Computed values

Formula & Symmetry & Case & Theory & Wave-like tunneling fraction of κ$_{L}$ at 300 K from the Boltzmann transport equation with a machine learning potential [%] & MLIP-BTE ratio of four-phonon to total scattering for heat-conducting modes at T = 300 K [%] & Phonon mean free path at which the normalized cumulative κ$_{L}$ reaches 0.5 (BTE with an MLFF, T = 300 K) [nm] & Lattice thermal conductivity along the a axis at 300 K from the Boltzmann transport equation with a machine learning interatomic potential [W m-1 K-1] & Lattice thermal conductivity along the b axis at 300 K from the Boltzmann transport equation with a machine-learning potential [W m-1 K-1] & MLIP-based BTE lattice thermal conductivity along c at 300 K [W m-1 K-1] \\
\hline
tetragonal LuOAt & P4/nmm & temperature: 300 & Boltzmann equation in PET-MAD, on a structure that the potential relaxed and DFT didn't & 2.00 & 6.0 & 10.7 & 6.77 & 6.77 & 0.63 \\
trigonal AlScTeO$_{6}$ & P312 & temperature: 300 & Boltzmann equation in PET-MAD, on a structure that the potential relaxed and DFT didn't & 1.00 & 2.0 & 47.6 & 15.14 & 15.14 & 11.18 \\